DFT results

r²SCAN gives Rh15Ni48Y (P-6m2, hexagonal) a calculated band gap of 0.00 eV.
r²SCAN predicts that the (11-1) surface of AuVO4 (C2/c) has a surface energy of 0.43 J/m².
HSE predicts that Nb3BiO10 (P-1, triclinic) has a calculated least direct gap of 2.84 eV.
r²SCAN gives Ir7Rh3Ni2W4 (Pm, monoclinic) a volume of 14.0 Å³ per atom.
r²SCAN gives W2Co3Si (P63/mmc) a formation energy of -0.17 eV per atom.
r²SCAN predicts that δ-V2LiO5 (Cmcm, orthorhombic) has a density of 3.16 g/cm³, an energy above competing phases of 37 meV/atom and a cohesive energy of 5.70 eV/atom.
r²SCAN gives Cu2B2O3I2(0 0 1) (C2, monoclinic) (different surface termination) a surface energy of 0.23 J/m².
HSE gives SrMgSi2O6 (C2/c) a calculated band gap of 6.87 eV.